formula & space group & case & theory & remark & result \\
\hline
monoclinic hafnium(IV) oxide & - & Nb incorporated on the Hf sublattice, net spin moment: 0 μB for charge +1, 1 μB for charge 0 & DFT (r2SCAN) & from an extrapolated curve; such barriers missed their lab check, and real ones can be far lower & classical electron capture barrier at charge +1 from the configuration coordinate diagram 0.12 eV \\
wurtzite gallium mononitride & - & F incorporated on the N sublattice, net spin moment: 0 μB for charge +2, 1 μB for charge +1 & HISS & one charge is never the lowest (negative U); one vibration describes it poorly; from an extrapolated curve; such barriers missed their lab check, and real ones can be far lower & classical electron capture barrier at charge +2 from the configuration coordinate diagram 0.06 eV; Marcus barrier for electron capture in charge state +2 0.07 eV; activation barrier for capture of a hole at charge +1, Marcus model 0.88 eV \\
beta-trisilicon tetranitride & - & Mn incorporated on the Si sublattice, net spin moment: 4 μB for charge -1, 5 μB for charge -2 & hybrid DFT (HSE06) & such barriers missed their lab check, and real ones can be far lower & classical electron capture barrier at charge -1 from the configuration coordinate diagram 1.38 eV; Marcus barrier for electron capture in charge state -1 1.32 eV; activation barrier for capture of a hole at charge -2, Marcus model 1.31 eV \\
indium gallium zinc oxide (InGaZnO$_{4}$) & P2/m & Hg incorporated on the Ga sublattice, cation-ordered cell, M = 1 μB at charge 0, M = 0 μB at charge -1 & hybrid DFT (HSE06) & such barriers missed their lab check, and real ones can be far lower & classical electron capture barrier at charge 0 from the configuration coordinate diagram 0.28 eV; Marcus barrier for electron capture in charge state 0 0.32 eV; activation barrier for capture of a hole at charge -1, Marcus model 0.05 eV \\
diamond cubic elemental silicon & Fd-3m & defect pair of Te on a lattice site and Au on a lattice site, net spin moment: 1 μB for charge 0, 0 μB for charge -1 & DD-r2SCAN & the carrier changes its orbital on the way; from an extrapolated curve; such barriers missed their lab check, and real ones can be far lower & classical electron capture barrier at charge 0 from the configuration coordinate diagram 0.02 eV; classical h⁺ capture barrier (CCD curve crossing, q$_{initial}$ = -1) 1.05 eV \\
4H-carborundum & - & O incorporated on the C sublattice, at a hexagonal (h) C lattice site, total spin moment 0 μB in the +2 charge state and 1 μB in the +1 charge state & HISS & such barriers missed their lab check, and real ones can be far lower & classical h⁺ capture barrier (CCD curve crossing, q$_{initial}$ = +1) 2.40 eV; activation barrier for capture of a hole at charge +1, Marcus model 1.02 eV \\
monoclinic ZrO2 & P21/c & S on O's site, on the O site with 3 Zr neighbours at a mean 2.09 Å, net spin 0 μB at charge +2 and 1 μB at charge +1 & HISS & it has rearranged away from the named sites; a lower electronic state was found; one charge is never the lowest (negative U); such barriers missed their lab check, and real ones can be far lower & classical electron capture barrier at charge +2 from the configuration coordinate diagram 0.20 eV; Marcus barrier for electron capture in charge state +2 0.01 eV \\
wurtzite aluminium nitride & P6$_{3}$mc & Ru incorporated on the Al sublattice, net spin moment: 2 μB for charge -1, 3 μB for charge -2 & DFT (r2SCAN) & the spin is unsure; a lower electronic state was found; the carrier changes its orbital on the way; such barriers missed their lab check, and real ones can be far lower & classical electron capture barrier at charge -1 from the configuration coordinate diagram 0.01 eV; Marcus barrier for electron capture in charge state -1 0.01 eV; activation barrier for capture of a hole at charge -2, Marcus model 1.84 eV \\